WRu3 (Pm-3m)
functional: r²SCAN
V/N: 14.1 Å³ per atom

HfSi$_2$Ge$_3$N$_8$ (C2/m, #12)
functional: r2SCAN+D3(BJ)-ATM
V/N: 9.9 Å³ per atom

Cu$_6$SnSb (Fm$\bar{3}$m, #225)
functional: TPSS
V/N: 14.2 Å³ per atom

Lu$_3$AsS$_2$ (P$\bar{3}$m1, #164)
functional: PET-OMat-S (machine-learned potential)
V/N: 20.7 Å³ per atom

Ca$_3$ZnO$_4$ (Cmmm, #65)
functional: MACE-MPA-0 (machine-learned potential)
V/N: 13.1 Å³ per atom

ordered Ge$_{0.375}$Si$_{0.625}$ (I$\bar{4}$2m, #121)
functional: SevenNet-0 (machine-learned potential)
V/N: 21.5 Å³ per atom

Zr$_2$PdSi$_2$ (C2/m, #12)
functional: PET-OMat-S (machine-learned potential)
V/N: 17.2 Å³ per atom

NBrCl (P$\bar{1}$, #2)
functional: r2SCAN+D3(BJ)
V/N: 27.2 Å³ per atom

ZrS3 (P21/m), +1.5% uniaxial strain along [100]
functional: r2SCAN+D3(BJ)
V/N: 21.0 Å³ per atom

ordered Ga$_{0.5}$Al$_{0.5}$N (P$\bar{4}$m2, #115), -0.8% biaxial strain in the (001) plane
functional: HSE06
V/N: 10.8 Å³ per atom

RbNbS3 (Amm2)
functional: TM
V/N: 24.2 Å³ per atom

PtAg$_3$ (Pm$\bar{3}$m, #221), at 4 GPa
functional: EAM (force field)
V/N: 15.5 Å³ per atom